First-principles data

Calculations on Co3GeSi [Cmcm] with PET-OMat-S (machine-learned potential) yield an energy of formation of -0.2 eV per atom.
Calculations on Li3VSe4 [Imm2] with MACE-MPA-0 (machine-learned potential) yield an energy of formation of -0.8 eV per atom.